Simulation summary

| formula | symmetry | case | method | remark | result |
|---|---|---|---|---|---|
| Ti-Ru-Ir compound Ti2RuIr | P4/mmm, No. 123 | (311) facet | DFT-r2SCAN | - | WF 3.83 eV |
| Pd5Tl3 | C2/c | (22-1) surface | DFT-r2SCAN | - | specific surface energy 0.98 J/m2 |
| ZnB4N4 | P31m | no spin | DFT-r2SCAN | - | formation energy -1.10 eV per atom |
| rubidium tantalum tungsten sulfide (Rb3Ta3W13S32) | P-6m2, No. 187 | - | r²SCAN+rVV10 | - | modulus of rigidity (G) 24 GPa; Young's modulus E 59 GPa |
| Ni(NO3)2 (nickel nitrate) | I41/a, No. 88 | (110) facet | r²SCAN+U | - | specific surface energy 0.29 J/m2 |
| Cd7ZnTe8 | F-43m | - | r²SCAN+rVV10 | - | modulus of rigidity (G) 15 GPa; Young's modulus E 39 GPa |
| Na2Li8O5 | I4/mmm | - | G₀W₀@r²SCAN, before the exciton | - | theoretical fundamental gap from G0W0 without electron–hole interaction 7.52 eV |
| Ca16Si3Sb2Te7 | P1, No. 1 | - | r²SCAN+rVV10 | - | theoretical energy gap 1.32 eV |
| Sr2La2Sc2O7S | Cmmm, No. 65 | (021) facet | DFT-r2SCAN | - | specific surface energy 0.99 J/m2 |
| lanthanum platinum germanide (La2PtGe) | P21/m, No. 11 | (20-1) facet | DFT-r2SCAN | - | WF 2.81 eV |
| strontium cobalt molybdenum oxide (Sr8Co15MoO32) | Pm, No. 6 | - | r²SCAN+U | - | volume 12.9 Å³ per atom |
| yttrium bismuth manganese oxide (Y8BiMn7O24) | P-1, No. 2 | - | r²SCAN+U | - | B0 163 GPa |
| barium antimonide (BaSb3) | C2/m, No. 12 | - | r²SCAN+rVV10 | - | formation energy -0.69 eV per atom |
| calcium niobium oxide (Ca4Nb2O9) | P-3c1, No. 165 | - | DFT-r2SCAN | - | B0 126 GPa |
| BiCu2SbS4 | Pmn21, No. 31 | wavelength: 1550 | HSE06 with independent particles, at 1550 nm | - | sub-direct-gap refractive index at 1550 nm calculated with the HSE06 hybrid functional 3.25; 1550 nm birefringence with the HSE06 hybrid functional (if the photon energy is less than the direct gap) 0.089 |
| Ge3As2Te6 | R-3m, No. 166 | - | DFT-HSE06 | - | theoretical direct gap Eg^dir 0.39 eV; bandgap calculated with spin–orbit coupling (SOC) 0.13 eV |
| Al8P2S9 | C2 | - | DFT-HSE06 | - | net magnetic moment μ 0.00 μB per atom |
| Fe2GaTe | P63/mmc | - | DFT-PBEsol | the magnetic order is undecided | net magnetic moment μ 0.00 μB per atom |
| barium aluminum oxide (Ba4Al6O13) | I-43m, No. 217 | - | DFT-HSE06 | - | formation energy -3.12 eV per atom |
| strontium niobium oxide (Sr5Nb14O28) | P-6, No. 174 | - | DFT-r2SCAN | - | theoretical energy gap 0.00 eV |
| barium strontium beryllium fluoride (BaSr3Be4F16) | Pm, No. 6 | - | DFT-HSE06 | - | theoretical energy gap 9.85 eV |
| Pb15Zr16O45(TeO3) | C2, No. 5 | - | DFT-HSE06 | - | net magnetic moment μ 0.00 μB per atom |
| Mo-Co-Zn compound MoCo2Zn | Fm-3m, No. 225 | elements: metals | DFT-r2SCAN | - | minimum anti-site pair energy 0.68 eV |
| K8HfMo6O24 | P21/c | - | DFT-r2SCAN | - | net magnetic moment μ 0.00 μB per atom |